Computed values

r²SCAN predicts that CuPd (Pm3̄m) (shear plane (110), shear direction [11̄1], remaining stresses zero) (remark: so low a stress is rough, and there may be a later peak; past the first instability in r2SCAN) has a true shear stress (at 7% shear strain) of 1.31 GPa, a true shear stress (at 7.9% shear strain) of 1.35 GPa, a true shear stress (at 8.8% shear strain) of 1.37 GPa, a true shear stress (at 10.5% shear strain) of 1.41 GPa, a true shear stress (at 11.4% shear strain) of 1.41 GPa and a true shear stress (at 11.8% shear strain) of 1.41 GPa.
HSE predicts that Gd,Ti-codoped polar orthorhombic (Pca2_1) Hf₀.₅Zr₀.₅O₂ with Gd on 6.25% and Ti on 3.12% of the cation sites and compensating vacancies on 1.56% of the O sites (0 GPa, Zr₁₅Hf₁₄Gd₂TiO₆₃ quasirandom supercell, single configuration, single domain, 1-axis on the long axis, 3-axis on the polarization vector as defined from cubic fluorite) (remark: not checked against measurements) has an elastic constant C44 of 81 GPa, an elastic constant C55 of 51 GPa and an elastic constant C66 of 109 GPa.
HSE gives the (Naᵢ–Al_Si) defect complex in quartz (silicon(IV) oxide) (P3₂21) (charge -1, spin 1/2, about C1 symmetry, nucleus: O with 2 Si at 1.60 to 1.61 Å, 3.83 Å from the atom with the most spin) (remark: this charge is never the stable one) a net p spin on the atom (in its PAW sphere) of 0.003 electrons.
PBEsol on r2SCAN geometries predicts that Sc migration by the vacancy mechanism in Ta2N (P-31m) (on Ta's site, paired with a vacancy of Ta) (remark: not checked against measurements) has a solute-vacancy binding energy (positive if they attract) of -0.01 eV.
G0W0@ωB97X-D3(BJ)//ωB97X-D3(BJ) predicts that gaseous GaH2(NHtBu) (name: (tert-butylamido)dihydridogallium) (remark: not checked against measurements) has a binding energy of occupied level 8 (counted from the highest, with levels of like energy grouped) of 14.9 eV, a binding energy of occupied level 9 (counted from the highest, with levels of like energy grouped) of 15.3 eV, a binding energy of occupied level 10 (counted from the highest, with levels of like energy grouped) of 15.8 eV, a binding energy of occupied level 11 (counted from the highest, with levels of like energy grouped) of 16.2 eV, a binding energy of occupied level 12 (counted from the highest, with levels of like energy grouped) of 18.4 eV and a binding energy of occupied level 13 (counted from the highest, with levels of like energy grouped) of 22.4 eV.
r2SCAN+rVV10//rev-vdW-DF2 predicts that SiH₃CH₃(a) → CH₃(a) + SiH₃(a) on the tungsten (110) surface (remark: not checked against measurements) has a reaction energy (each species adsorbed separately) of -0.04 eV.
DD-RSH-CAM gives Ba_Li in LiNbO3-type lithium metatantalate (remark: a further charge may be stable; this method missed its lab check) a highest stable charge of 1 e and a lowest stable charge of 0.00 e.
DFT-LDA predicts that wurtzite AlN with Y on 25% of the cation sites, with the dopants confined to every second basal plane (stress-free, Al36Y12N48 cell, uniform polarization reversal through the layered hexagonal structure) (remark: not checked against measurements) has a switching barrier of 164.5 meV per formula unit and an energy of the reversed state relative to the start, with the dopants left in place of -0.1 meV per formula unit.
TASK on r2SCAN+rVV10 geometries predicts that γ-InSe (R3m) with 6.25 % of the Se atoms substituted by Br, i.e. 1.1×10²¹ Br per cm³ (bulk layered crystal, neutral periodic doping, site neighboring 3 In on the upper (+z) half of its layer, lattice not relaxed after doping (undoped r2SCAN+rVV10), site symmetry 3m, without SOC) (remark: not checked against measurements; another form is close in energy, and other methods may prefer it; its carriers are neither clearly free nor bound) has a shift on doping of the lowest level into which the conduction band edge splits (minority spin) of -0.082 eV, a spectral weight of the lowest level into which the conduction band edge splits (minority spin) of 79 %, a shift on doping of the second-lowest level into which the conduction band edge splits (minority spin) of 0.290 eV and a spectral weight of the second-lowest level into which the conduction band edge splits (minority spin) of 19 %.
DLPNO-CCSD(T)/CBS//B3LYP-D4 plus ωB97M-V/SMD solvation gives the aqueous cleavage of the Al-O bond of [AlF2(H2O)3-OH2]⁺ by water (water ligand exchange in neat water with 3 additional explicit waters) (remark: this method missed its lab check; ωB97M-V's barriers on metals are below measured ones) a Gibbs energy barrier at 25 °C (largest rise from the reactants or any minimum reached first) of 37.0 kJ/mol and a log10 of the Eyring rate per bond in s⁻¹ (25 °C, in pure water) of 6.3.
harmonic transition-state theory on RPBE//rev-vdW-DF2 predicts that SiH₂I₂* dissociating into SiHI₂* and H* on Ni/Si-terminated NiSi (111) precovered with 1.9 1-dimethylamino-2-propoxide per square nanometre (1.54 nm² cell, dmap: 1-dimethylamino-2-propoxide) (remark: the layer rearranges into a lower form than its reference; the layer has a lower arrangement that the search missed) has a log10 of the backward rate constant in s⁻¹ (300 °C, per site at unit coverages) of 9.5.
r2SCAN+rVV10 on r2SCAN geometries predicts that one impact of a neutral 15 eV Ar atom on bare MgO(100) slab (normal incidence, aimed 0.1 Å from the highest atom (O), path passing 0.09 Å from O at the top and 0.10 Å from Mg 2.1 Å below the top, slab at 0 K, at peak force on the projectile) (remark: not checked against measurements; one trajectory, not a mean) has a potential energy (relative to the slab at rest and the projectile far away) of 5.95 eV.
HSE gives C on Si's site next to Mg on Si's site in 4H-SiC (P63mc) (4H polytype, charge +1, spin 3/2, on the hexagonal site of Si and the quasi-cubic site of Si, about Cs symmetry, nucleus: C with 3 Si at 1.85 to 1.87 Å, with the most spin) a principal ¹³C hyperfine value (smallest in size) of 15.2 MHz, a principal ¹³C hyperfine value (middle in size) of 17.8 MHz, a principal ¹³C hyperfine value (largest in size) of 76.1 MHz and a core-polarization part of the isotropic ¹³C hyperfine coupling of -24.9 MHz.
r2SCAN+rVV10 on rev-vdW-DF2 geometries predicts that an ordered monolayer of the phosphonic acid C11H25O3P (R-PO(OH)2 → RPO3H* + ½ H2, R = undecyl) on uncoated RuAl(110) substrate (grafting density 3.19 molecules/nm², 2 per simulation cell) (remark: this kind of calculation missed its lab check; r2SCAN+rVV10's magnetism here may be an artefact; such changes were mostly too negative) has a change in work function on coating of -1.53 eV.
harmonic transition-state theory on RPBE//rev-vdW-DF2 predicts that Al(acac)I2* → Al(acac)I* + I* on the Al/Ir-terminated IrAl(110) surface (acac: acetylacetonate) has a log10 of the forward rate constant in s⁻¹ (200 °C) of 11.3, a log10 of the forward rate constant in s⁻¹ (300 °C) of 11.5, a log10 of the forward rate constant in s⁻¹ (400 °C) of 11.7, a log10 of the backward rate constant in s⁻¹ (300 °C, per site at unit coverages) of 4.4 and a log10 of the reaction probability per collision from the gas (300 °C) of -9.3.
RPBE ΔSCF on r2SCAN+rVV10 geometries predicts that a Ni atom (bonded to 4 C, and to 3 Ru of the surface) of intact adsorbed NiCp2 on bare Ru(0001) (coverage 0.99 per nm²) (remark: its lab check passed, but had no case like this; partly dissociated, with a bond stretched by over 18%; its calibration, in a metal, may not carry over; less sure for a transition metal in a compound) has a core-level Ni 2p3/2 binding energy (from the Fermi level, calibrated to one measured line) of 852.55 eV.
PBEsol ΔSCF on r2SCAN+rVV10 geometries predicts that a C atom (bonded to 3 H and C) of intact adsorbed BuPO3H2 on hydroxylated anatase TiO₂(001) at a terminal OH coverage of 4.7 nm⁻² (adsorbed at a surface density of 0.78 × 10¹⁴ per cm²) (remark: not checked against measurements; the real surface's full reconstruction is left out) has a core-level C 1s binding-energy shift (relative to C bonded to 3 H and C in gaseous BuPO3H2) of -0.40 eV.
PBEsol ΔSCF on r2SCAN+rVV10 geometries gives a C atom (in C6H18N3Ti; bonded to 3 H and N; one of 6 alike) of the adsorbed product of the step O-H* + Ti(NMe2)4 → O-Ti(NMe2)3* + HNMe2 on amorphous Ta₂O₅ surface with OH at an areal density of 4.7 nm⁻² (adsorbed at a surface density of 0.79 × 10¹⁴ per cm²) (remark: not checked against measurements; one small patch, and a learned potential made the glass; the surface is metastable, as it has a lower form; the product may have lower forms) a core-level C 1s binding-energy shift (relative to C bonded to 3 H and N in gaseous Ti(NMe2)4, a mean over 8 such atoms) of -0.80 eV.
HISS predicts that Ru_Ge in rutile germanium(IV) oxide (P4₂/mnm) (net magnetization 2 μB (q = 0), 1 μB (q = -1)) (remark: such barriers missed their lab check, and real ones can be far lower) has a classical capture barrier from the configuration-coordinate curves (electron capture at charge 0) of 0.25 eV, a Marcus capture barrier (electron capture at charge 0) of 0.25 eV, a classical capture barrier from the configuration-coordinate curves (hole capture at charge -1) of 1.96 eV and a Marcus capture barrier (hole capture at charge -1) of 1.92 eV.
r²SCAN predicts that an O atom (bonded to 1 In, 1 Ga and 1 Zn; 2.85 Å from the defect) at an O vacancy with one H 2.6 Å away (charge -1; as H on metal; the missing O was bonded to 2 In and 1 Zn; the metals nearest to the vacant site are In at 1.5 Å, In at 1.9 Å, Zn at 3.3 Å, Zn at 3.4 Å and Zn at 3.5 Å) in InGaZnO₄ (amorphous, low density, 5.53 g/cm³) (remark: such values missed their lab check; a learned potential made the glass; the structure isn't a minimum in HSE06; metals trap two of the electrons, and in HSE06 such forms are almost never as stable as charge +1) has a quadrupole coupling C_Q of ¹⁷O of 5.02 MHz and a field-gradient asymmetry η of 0.43.
HSE06 on r2SCAN geometries gives an O vacancy holding one H (charge 0; with one electron trapped on metals) in amorphous oxide of In and Ga in the atomic ratio 1:2 (remark: not checked against measurements; a learned potential made the glass; such forms are almost never the stable ones; some sites may ionize in a larger cell; some sites have a separate and much higher structure than the next lower charge's) a standard deviation of the whole ESR pattern from In, Ga and H hyperfine splittings (mean over 22 sites) of 292.6 mT, a standard deviation of the whole ESR pattern from In, Ga and H hyperfine splittings (lowest of 22 sites) of 73.4 mT, a standard deviation of the whole ESR pattern from In, Ga and H hyperfine splittings (highest of 22 sites) of 937.1 mT and a scatter (1σ) of the standard deviation of the whole ESR pattern from In, Ga and H hyperfine splittings (over 22 sites) of 266.3 mT.
GGA-PBEsol predicts that Al diffusion along the Σ3 (111)[1-10] symmetric tilt grain boundary in fcc Ir (remark: the same calculation in r2SCAN missed its lab check) has an energy of the substitutional Al above the most stable state of Al there of 0.00 eV and an energy of the pair of substitutional Al and a vacancy on Ir sites above the most stable state of Al there of 1.47 eV.
r²SCAN predicts that polar orthorhombic (Pca21) HfO₂ with Mg on 3.12% of the cation sites and W on 3.12% of the cation sites (0 GPa, one Hf₃₀MgWO₆₄ quasirandom supercell, spatially uniform +P to −P switching, tetragonal pathway) (remark: the same calculation in r2SCAN+rVV10 missed its lab check; the tetragonal structure is no minimum here, so the path may pass by others; real films switch at far lower fields) has an intrinsic coercive field from the path's steepest slope (forward) of 13.8 MV/cm and an intrinsic coercive field from the path's steepest slope (backward) of 15.2 MV/cm.
r²SCAN predicts that a Zn atom (bonded to 5 O; 3.98 Å from the defect) at an O vacancy (charge +2; the missing O was bonded to 2 In and 2 Zn; nearest metals In at 2.1 Å, Zn at 2.2 Å, In at 2.6 Å, Zn at 2.8 Å and In at 3.4 Å) in amorphous In-Ga-Zn-O (In:Ga:Zn = 5:1:3) (remark: such values missed their lab check; a learned potential made the glass; the sign means little, as η is near 1) has a quadrupole coupling C_Q of ⁶⁷Zn of -12.6 MHz and a field-gradient asymmetry η of 0.98.
rev-vdW-DF2 on r2SCAN+rVV10 geometries predicts that one H2O molecule in vitreous ZrSiO₄ (min.-energy site, 1 cell, d(center–nearest atom) = 1.96 Å in pristine glass, min. contact d(H···O) = 1.60 Å) (remark: not checked against measurements; a learned potential made the glass; bonds of the glass change; for the intact gas, which may also react with the glass) has a solution energy (from the free gas, negative if bound) of -1.14 eV.
LDA on PBEsol geometries gives randomly placed Al atoms on Ni sites in Ni3Al (Pm-3m) (5.8 per 100 lattice sites, or 8% of the Ni sites, begun with parallel moments) (remark: any ferromagnetism of this host is weak, and may not be real) a mean size of an atom's magnetic moment of 0.00 μB and a largest size of an atom's magnetic moment of 0.01 μB.
HSE06 band edges on the r2SCAN+rVV10 line-up predicts that a short-circuited metal/ferroelectric/metal stack of wurtzite Al₀.₆₇Sc₀.₃₃N (0001) on Pt(111), topped by W(110) (8 cation planes thick, ordered alloy with zigzag chains of the rarer cation, fcc Pt and bcc W strained to fit the film, abrupt single-domain model, polarized away from the top interface) (remark: this method missed its lab check; an electrode reconstructed) has an electron barrier (interface that the polarization points away from) of 1.36 eV, an electron barrier (interface that the polarization points toward) of 2.56 eV, a hole barrier (interface that the polarization points away from) of 2.96 eV and a hole barrier (interface that the polarization points toward) of 1.76 eV.
r²SCAN predicts that the (Sc_Hf–C_O) defect complex in o-hafnium(IV) oxide (Pca2₁) (lowest-energy configuration for each charge state) (remark: not checked against measurements) has a transition level above valence band (+3/+2) of 1.96 eV, a pressure coefficient of the transition level's height above the valence band (+3/+2) of -21 meV/GPa and a pressure coefficient of the transition level's depth below the conduction band (+3/+2) of 32 meV/GPa.
RPBE predicts that a near-interface Al dangling bond back-bonded to three N for Si₃N₄ on polar Al₀.₂₅Ga₀.₇₅N faces (0.7 Å into the Al0.25Ga0.75N from interface 1, the metal face, (0001), of Al0.25Ga0.75N against Si3N4, total charge 0, reaction: Al-H + HF → Al-F + H2) (remark: one path at one site in one model; not checked against measurements) has a reaction energy from separated reactants to separated products of -1.55 eV.
rev-vdW-DF2 predicts that S/Pd(111) (1.7 sulfur atoms per square nanometre, energetically most favourable site) (remark: this method missed its lab check on pure metals) has an adsorption energy (S taken from gaseous H2S minus H2, negative if exothermic) of -1.92 eV.
r²SCAN gives a Zn atom (with a share of the trapped electrons; neighbours O at 1.93, 2.02 and 2.14 Å; nearest metal Zn at 2.36 Å; 4.3 Å from the defect) at interstitial H (charge -1; as a hydroxyl; nearest metals Zn at 2.3 Å, In at 2.5 Å, Ga at 2.8 Å, In at 3.0 Å and Zn at 3.2 Å) in amorphous In-Ga-Zn-O (In:Ga:Zn = 5:1:6) (remark: not checked against measurements; a learned potential made the glass; it may ionize in a larger cell; metals trap two of the electrons, and in HSE06 such forms are almost never as stable as charge +1; includes a lasting rearrangement of the glass; without the cell's charged background, about 0.2 eV higher per unit of positive charge; with the core hole its sign may differ) an initial-state Zn 1s binding-energy shift (relative to its element's mean in the defect-free film) of 0.48 eV and an initial-state Zn 1s binding-energy shift (relative to the same atom without the defect) of 0.48 eV.
HISS + one-dimensional multiphonon theory with HSE06 coupling predicts that Pd_Zr in monoclinic zirconium(IV) oxide (net magnetization 0 μB (q = -2), 1 μB (q = -3)) (remark: other routes probably dominate; such values missed their lab check badly, and real capture can be far faster) has a direct multiphonon capture cross-section at 300 K (electron capture at charge -2) of 5.8e-21 cm².